According to DD-PBE0 on HSE06 geometries, a defect pair of a fluorine interstitial defect and a fluorine interstitial defect in ZnGaInO<sub>4</sub> [No. 10] (Ga and Zn ordered in rows, charge -1, spin 1/2, about Cs symmetry, nucleus: Ga with 1 F at 1.89 Å and 5 O at 1.91 to 2.11 Å, 1.91 Å from the atom with the most spin, mean of 2 alike) (remark: this charge is never the stable one; the isotropic part lacks core polarization) has an isotropic ⁶⁹Ga hyperfine coupling a of -70.1 MHz and an axial ⁶⁹Ga hyperfine coupling b (A∥ = a + 2b) of -0.29 MHz. At the r²SCAN on HSE06 geometries level, a nitrogen interstitial defect in zinc-blende GaAs (charge 0, spin 1/2, about C2v symmetry, nucleus: Ga with 4 As at 2.46 to 2.49 Å, 6.28 Å from the atom with the most spin, mean of 2 alike) (remark: the isotropic part lacks core polarization; in a test radical the isotropic part was over 25% off the all-electron value) shows an isotropic ⁶⁹Ga hyperfine coupling a of 30.1 MHz and an axial ⁶⁹Ga hyperfine coupling b (A∥ = a + 2b) of 2.56 MHz. At the PBEsol on HSE06 geometries level, a cobalt-on-gallium substitution in monoclinic Ga<sub>2</sub>O<sub>3</sub> (charge +1, spin 1/2, on the Ga site with 6 O at a mean 2.00 Å, about Cs symmetry, nucleus: Ga with 6 O at 1.92 to 2.13 Å, 3.09 Å from the atom with the most spin, mean of 2 alike) (remark: the isotropic part lacks core polarization) shows an isotropic ⁶⁹Ga hyperfine coupling a of 5.60 MHz and an axial ⁶⁹Ga hyperfine coupling b (A∥ = a + 2b) of 0.88 MHz. At the PBEsol on HSE06 geometries level, Ga on N's site in wurtzite GaN [P63mc] (charge -1, spin 1/2, about Cs symmetry, nucleus: Ga with 3 N at 1.97 to 1.98 Å and 1 Ga at 2.20 Å, 2.2 Å from the atom with the most spin) (remark: the isotropic part lacks core polarization) shows an isotropic ⁶⁹Ga hyperfine coupling a of -20.0 MHz and an axial ⁶⁹Ga hyperfine coupling b (A∥ = a + 2b) of 4.84 MHz.